Calculated properties

gas-phase reaction CF2CCHC(CF2)OH → CF2CCC(CF2)OH + H by a collision-limit estimate on r2SCAN-D4//PBE0-D3(BJ) with Lindemann falloff (remark: not checked against measurements) → log10 of an upper bound on the rate constant in s⁻¹ (300 °C, in 100 Pa of N2) -14.7